Within r²SCAN, MgCdInBi (Pmmm) (remark: doubtful) is found to have an energy of mixing from Mg2InBi and Cd2InBi in the P4/mmm structure of -14.57 meV/atom.